First-principles data

GGA-PBEsol predicts that the (110) surface of BN (space group F-43m) (7.7 Å film) (remark: doubtful: it includes the strain energy of another functional's geometry) has a surface energy of 3.12 J/m2.